SrGaAlTe₄(210) surface (P4/nbm), terminated by Te over Sr (out of SrGaAl), Te, Te, GaAl (out of SrGaAl) and Te, from the bulk band edges; r2SCAN+rVV10; electron affinity (EA) 3.4 eV
MnIn₂Zr₂S₆(001) surface (C2/m), terminated by half a layer of In over 3 S, from the bulk band edges; hybrid DFT (HSE06); electron affinity (EA) 3.4 eV
Mg₂(BO₃)F(210) surface (Pnma), terminated by O₂F over O, from the bulk band edges; DFT (r2SCAN); electron affinity (EA) 1.1 eV
MgNb₂O₄(010) surface (Pbcm), terminated by half a layer of Mg over 2 O, from the bulk band edges; DFT (r2SCAN); electron affinity (EA) 1.4 eV
Sr₂VO₄Cl(010) surface (Pbcm), terminated by Sr over 2 O, from the bulk band edges; hybrid DFT (HSE06); electron affinity (EA) 1.7 eV
chalcostibite-type CuSbSe₂(102) surface, terminated by Se over 2 Cu, from the bulk band edges; r2SCAN+rVV10; electron affinity (EA) 4.2 eV [experimental value: CuSbSe2 (Pnma): electron affinity = 3.84 eV (hydrazine solution-processed film, from valence band edge plus gap)]
Bi₆ZnO₈(SO₄)₂(001) surface (C2), terminated by half a layer of O over O, from the bulk band edges; hybrid DFT (HSE06); electron affinity (EA) 3.5 eV
BaGa₄O₇(10-11) surface (P6₃/m), terminated by half a layer of O over Ba (out of BaO₂), 2 O (out of BaO₂), Ga, Ga, O, half a layer of O and Ga, from the bulk band edges; DFT (r2SCAN); electron affinity (EA) 3.0 eV
Rb₂SrCr₂O₈(01-18) surface (R-3m), terminated by 2 O over RbO, from the bulk band edges; DFT (r2SCAN); electron affinity (EA) 3.4 eV
K₂PO₃F(101) surface (Pnma), terminated by 2 O over K, from the bulk band edges; DFT (r2SCAN); electron affinity (EA) 0.6 eV
Na₃CoO₃(001) surface (P-1), terminated by Na over O, from the bulk band edges; r2SCAN+U; electron affinity (EA) 1.4 eV
BaYCuS3 (Cmcm), (100) surface, ending in BaYCuS3 over BaYCuS3, from the bulk band edges; hybrid DFT (HSE06); electron affinity (EA) 2.6 eV